According to scalar-relativistic r²SCAN, a two-atom system of uncharged Ar and Re in free space (lowest-energy spin-unrestricted solution found) has a N↑ − N↓ at 2.2 Å separation of 5, a N↑ − N↓ at 2.4 Å separation of 5, a N↑ − N↓ at 2.6 Å separation of 5, a N↑ − N↓ at 2.8 Å separation of 5, a N↑ − N↓ at 3 Å separation of 5 and a N↑ − N↓ at 3.25 Å separation of 5.

According to scalar-relativistic r²SCAN, a two-atom system of uncharged K and Ni in free space (lowest-energy spin-unrestricted solution found) has a N↑ − N↓ at 0.2 Å separation of 3, a N↑ − N↓ at 0.25 Å separation of 1, a N↑ − N↓ at 0.3 Å separation of 1, a N↑ − N↓ at 0.35 Å separation of 1, a N↑ − N↓ at 0.4 Å separation of 1 and a N↑ − N↓ at 0.45 Å separation of 3.

According to scalar-relativistic r²SCAN, a two-atom system of uncharged S and Cd in free space (lowest-energy spin-unrestricted solution found) has a N↑ − N↓ at 0.6 Å separation of 0.00, a N↑ − N↓ at 0.7 Å separation of 0.00, a N↑ − N↓ at 0.8 Å separation of 0.00, a N↑ − N↓ at 0.9 Å separation of 0.00, a N↑ − N↓ at 1 Å separation of 0.00 and a N↑ − N↓ at 1.1 Å separation of 0.00.

According to scalar-relativistic PBE0, a two-atom system of uncharged Te and Ba in free space (lowest-energy spin-unrestricted solution found) (remark: unlike r2SCAN's) has a N↑ − N↓ at 0.6 Å separation of 4.

According to scalar-relativistic LDA, a two-atom system of uncharged Nb and Mo in free space (lowest-energy spin-unrestricted solution found) (remark: unlike r2SCAN's) has a N↑ − N↓ at 0.4 Å separation of 3.

At the scalar-relativistic MP2 level, a two-atom system of uncharged Al and Zr in free space (lowest-energy spin-unrestricted solution found) (remark: unlike r2SCAN's) shows a N↑ − N↓ at 1.1 Å separation of 1.

At the scalar-relativistic r²SCAN level, a two-atom system of uncharged B and Ar in free space (lowest-energy spin-unrestricted solution found) shows a N↑ − N↓ at 0.3 Å separation of 1, a N↑ − N↓ at 0.35 Å separation of 1, a N↑ − N↓ at 0.4 Å separation of 1, a N↑ − N↓ at 0.45 Å separation of 1, a N↑ − N↓ at 0.5 Å separation of 1 and a N↑ − N↓ at 0.6 Å separation of 3.

According to scalar-relativistic r²SCAN, a two-atom system of uncharged Cr and Ge in free space (lowest-energy spin-unrestricted solution found) (remark: spin-contaminated, so the true ground state's may differ) has a N↑ − N↓ at 1.6 Å separation of 4, a N↑ − N↓ at 1.8 Å separation of 4, a N↑ − N↓ at 2 Å separation of 4 and a N↑ − N↓ at 2.2 Å separation of 4.

According to scalar-relativistic CCSD(T), a two-atom system of uncharged He and Cd in free space (lowest-energy spin-unrestricted solution found) (remark: unlike r2SCAN's) has a N↑ − N↓ at 0.3 Å separation of 0.00.

At the scalar-relativistic r²SCAN level, a two-atom system of uncharged Y and Zr in free space (lowest-energy spin-unrestricted solution found) (remark: spin-contaminated, so the true ground state's may differ) shows a N↑ − N↓ at 2.4 Å separation of 5.

According to scalar-relativistic r²SCAN, a two-atom system of uncharged Cr and Ta in free space (lowest-energy spin-unrestricted solution found) has a N↑ − N↓ at 1.3 Å separation of 1, a N↑ − N↓ at 1.4 Å separation of 1 and a N↑ − N↓ at 1.5 Å separation of 1.

According to scalar-relativistic r²SCAN, an isolated pair of neutral Mg and V atoms (lowest electronic state found, spin-unrestricted) has a N↑ − N↓ at 0.15 Å separation of 3, a N↑ − N↓ at 0.2 Å separation of 3, a N↑ − N↓ at 0.25 Å separation of 3, a N↑ − N↓ at 0.3 Å separation of 3, a N↑ − N↓ at 0.35 Å separation of 1 and a N↑ − N↓ at 0.4 Å separation of 1.